[r²SCAN+rVV10] Cs3Cr2H3F6 [R3m]: formation energy = -2.22 eV per atom
[r²SCAN] LiTi2N3 [#12]: formation energy = -1.60 eV per atom
[r²SCAN+rVV10] RbCuFeS2 [#119]: largest atomic moment = 3.09 μB, magnetisation = 0.00 T, lead of parallel spins over the best other order = -25 meV per magnetic atom
[r²SCAN] KTi2F7 [#139]: largest atomic moment = 0.64 μB, magnetisation = 0.00 T, lead of parallel spins over the best other order = -22 meV per magnetic atom
[r²SCAN] Gd4ThCN4 [I4/mmm] (remark: the magnetic order is undecided): magnetic moment = 0.00 μB per atom
[r²SCAN] Mg2V3N5 [#2], without spin polarization: computed band gap = 0.00 eV
[HSE] BaReO3N [#76]: computed band gap = 4.71 eV
[r²SCAN+rVV10] Cs2Cd5Te6 [#115]: formation energy = -0.68 eV per atom
[r²SCAN] BaMg4Si3 [#123]: magnetic moment = 0.00 μB per atom
[r²SCAN] AgCl [#160]: formation energy = -0.61 eV per atom; vs experiment: AgCl (Fm-3m): formation enthalpy = -127 kJ/mol (298.15 K)
[r²SCAN] MnVReO7 [#146]: magnetic moment = 0.00 μB per atom
[r²SCAN+U] Li3Fe5O8 [P1]: volume = 11.4 Å³ per atom